Ca3Ga4O9 (space group Cmm2, #35) | HSE06 with spin-orbit coupling where it matters, over all directions | me*: 0.39 m_0
HfW17Se36 (space group P-6m2, #187) | HSE06+D3 | calculated Eg: 0.00 eV